Calculated properties

aqueous cleavage of the Sn-O bond of Sn(OH)3-OGa(OH)2(H2O) (a cluster model of an oxide of In, Ga, Zn or Sn, such as IGZO or ITO) by oxalic acid, 3 further explicit waters, etchant at 1 mol/L, a path on which the metal first binds the new group
functional: ωB97M-V/C-PCM//B3LYP-D4
remark: this method missed its lab check; the change with temperature is unreliable; rough, as its top isn't a saddle; the metal has fewer neighbors than in many solids, so may react far more easily than its film; the metal may hold too few waters; ωB97M-V's barriers on metals are below measured ones; forms with a further bridge, which can be much lower, were left out
log10 of the Eyring rate per bond in s⁻¹ (80 °C, 1 mol/L of etchant): 3.8

cleavage of the In–As bond by aqueous OH⁻ in the In(OH)2(H2O)-AsH2 cluster model of InAs, 3 further explicit waters, etchant at 1 mol/L, hydrolysis
functional: r²SCAN-D4/SMD//B3LYP-D4
remark: this method missed its lab check; the metal has fewer neighbors than in many solids, so may react far more easily than its film; the metal may hold too few waters; ωB97M-V's barriers on metals are below measured ones
log10 of the Eyring rate per bond in s⁻¹ (25 °C, 1 mol/L of etchant): -4.6

the aqueous cleavage of the Hf-O bond of Hf(OH)F2-OHf(OH)3 (a cluster model of HfO2) by HF2⁻, 3 further explicit waters, etchant at 1 mol/L, a path on which the metal first binds the new group
functional: PBE0-D3(BJ)/SMD//B3LYP-D4
remark: this method missed its lab check; the change with temperature is unreliable; the metal has fewer neighbors than in many solids, so may react far more easily than its film; the metal may hold too few waters; ωB97M-V's barriers on metals are below measured ones; forms with a further bridge, which can be much lower, were left out
log10 of the Eyring rate per bond in s⁻¹ (80 °C, 1 mol/L of etchant): 3.5

Si(NH2)3-N(SiH3)2 + NH4⁺/HF2⁻ reaction in water (Si–N cleavage, silicon nitride cluster model), 3 further explicit waters, etchant at 1 mol/L, its parts already together, associative path
functional: PBE0-D3(BJ)/SMD//B3LYP-D4
remark: this method missed its lab check; the change with temperature is unreliable; probably overstates the barrier, as another protonated group would leave first; a lower path may exist; ωB97M-V's Si-N barriers are far below those from measured etch rates
log10 of the Eyring rate per bond in s⁻¹ (80 °C, 1 mol/L of preassociated etchant): -1.6

aqueous etching of the Si–O linkage of the cluster Si(OH)3-OB(OH)2, modelling borosilicate glass, by HF in combination with HCl, 3 further explicit waters, etchant at 1 mol/L, its parts already together, associative path
functional: PBE0-D3(BJ)/SMD//B3LYP-D4
remark: this method missed its lab check; the change with temperature is unreliable
log10 of the Eyring rate per bond in s⁻¹ (80 °C, 1 mol/L of preassociated etchant): 3.1

aqueous Si–N bond cleavage by H2O, assisted by H3PO4, in the hydrogen-rich nitride or polysilazane cluster model SiH(NH2)2-NHSiH3, 3 further explicit waters, etchant at 1 mol/L, associative path
functional: PBE0-D3(BJ)/SMD//B3LYP-D4
remark: this method missed its lab check; the change with temperature is unreliable; probably overstates the barrier, as another protonated group would leave first; another of the molecules may react from a side branch more easily; ωB97M-V's Si-N barriers are far below those from measured etch rates
log10 of the Eyring rate per bond in s⁻¹ (80 °C, 1 mol/L of etchant): 5.4
log10 of the Eyring rate per bond in s⁻¹ (160 °C, 1 mol/L of etchant): 6.5

the aqueous cleavage of the Ge-Si bond of GeH2(SiH3)-SiH3 (a cluster model of SiGe) by F⁻, no further explicit waters, etchant at 1 mol/L, direct path with no adduct
functional: LC-ωPBE-D3(BJ)/SMD//B3LYP-D4
remark: this method missed its lab check; the change with temperature is unreliable; rough, as its top isn't a saddle; with so few waters the barrier may be far off; ωB97M-V's barriers for Ge and SiGe are far above those from measured etch rates
log10 of the Eyring rate per bond in s⁻¹ (80 °C, 1 mol/L of etchant): -5.4

aqueous cleavage of the Si-H bond of SiH(CH3)2-H (a cluster model of hydrogen-rich SiC or SiCO) by F⁻, 3 further explicit waters, etchant at 1 mol/L, associative path
functional: LC-ωPBE-D3(BJ)/SMD//B3LYP-D4
remark: this method missed its lab check; the change with temperature is unreliable
log10 of the Eyring rate per bond in s⁻¹ (80 °C, 1 mol/L of etchant): -5.1

aqueous cleavage of the Si-O bond of SiF3-OAl(OH)3⁻ (a cluster model of a silicate of Al) by HF with H3O⁺, 3 further explicit waters, etchant at 1 mol/L, its parts already together, associative path
functional: PBE0-D3(BJ)/SMD//B3LYP-D4
remark: this method missed its lab check; the change with temperature is unreliable; the metal has fewer neighbors than in many solids, so may react far more easily than its film; the metal may hold too few waters; forms with a further bridge, which can be much lower, were left out
log10 of the Eyring rate per bond in s⁻¹ (80 °C, 1 mol/L of preassociated etchant): 6.9

wet-chemical oxidation of the Ge-Ge bond in the germanium model cluster GeH2(OH)-GeH3 by aqueous H2O2 containing F⁻, 3 further explicit waters, etchant at 1 mol/L, its parts already together, one-step oxidation
functional: PBE0-D3(BJ)/SMD//B3LYP-D4
remark: this method missed its lab check; the change with temperature is unreliable; ωB97M-V's barriers for Ge and SiGe are far above those from measured etch rates
log10 of the Eyring rate per bond in s⁻¹ (80 °C, 1 mol/L of preassociated etchant): -5.8

Hf–O bond cleavage by HCl in the hafnium silicate cluster model Hf(OH)3-OSi(OH)3 in aqueous solution, 3 further explicit waters, etchant at 1 mol/L, its parts already together, a path on which the metal first binds the new group
functional: ωB97M-V/C-PCM//B3LYP-D4
remark: this method missed its lab check; the change with temperature is unreliable; the metal has fewer neighbors than in many solids, so may react far more easily than its film; the metal may hold too few waters; ωB97M-V's barriers on metals are below measured ones; forms with a further bridge, which can be much lower, were left out
log10 of the Eyring rate per bond in s⁻¹ (80 °C, 1 mol/L of preassociated etchant): 3.1

rupture of the Si–Si bond in SiHF2-SiH3 (a cluster representing silicon) on acid hydrolysis with H3O⁺ in aqueous medium, 3 further explicit waters, etchant at 1 mol/L, associative path
functional: DLPNO-CCSD(T)/CBS//B3LYP-D4 plus ωB97M-V/SMD solvation
remark: this method missed its lab check; the change with temperature is unreliable; probably too high, as the hydronium must stay beside the bond
log10 of the Eyring rate per bond in s⁻¹ (80 °C, 1 mol/L of etchant): -13.2
log10 of the Eyring rate per bond in s⁻¹ (160 °C, 1 mol/L of etchant): -10.3

wet-etch step in which HCl in water breaks the Ga-O bond of the Ga2O3 cluster model Ga(OH)2(H2O)-OGa(OH)2(H2O), 3 further explicit waters, etchant at 1 mol/L, its parts already together, a path on which the metal first binds the new group
functional: ωB97M-V/C-PCM//B3LYP-D4
remark: this method missed its lab check; the change with temperature is unreliable; the metal has fewer neighbors than in many solids, so may react far more easily than its film; the metal may hold too few waters; ωB97M-V's barriers on metals are below measured ones; forms with a further bridge, which can be much lower, were left out
log10 of the Eyring rate per bond in s⁻¹ (80 °C, 1 mol/L of preassociated etchant): 9.0

acid hydrolysis of the Cd–Se bond in the CdSe cluster model Cd(OH)(H2O)2-SeH by aqueous H3O⁺, 3 further explicit waters, etchant at 1 mol/L, hydrolysis
functional: PBE0-D3(BJ)/SMD//B3LYP-D4
remark: this method missed its lab check; the change with temperature is unreliable; a structure keeps a stray imaginary mode; the metal has fewer neighbors than in many solids, so may react far more easily than its film; the metal may hold too few waters; ωB97M-V's barriers on metals are below measured ones
log10 of the Eyring rate per bond in s⁻¹ (80 °C, 1 mol/L of etchant): 5.2
log10 of the Eyring rate per bond in s⁻¹ (160 °C, 1 mol/L of etchant): 6.7

hydrolysis of the Si–F bond in Si(SiH3)3–F (a cluster model of halogen-etched silicon) in aqueous solution, 6 further explicit waters, in pure water, associative path
functional: PBE0-D3(BJ)/SMD//B3LYP-D4
remark: this method missed its lab check; rough, as its top isn't a saddle
log10 of the Eyring rate per bond in s⁻¹ (25 °C, in pure water): 3.2

Si–O bond cleavage in the silicon oxynitride cluster model Si(NH2)3-OSiH3 by H2F3⁻ in aqueous solution, 3 further explicit waters, etchant at 1 mol/L, associative path
functional: PBE0-D3(BJ)/SMD//B3LYP-D4
remark: this method missed its lab check; the change with temperature is unreliable; probably overstates the barrier, as another protonated group would leave first
log10 of the Eyring rate per bond in s⁻¹ (80 °C, 1 mol/L of etchant): 0.5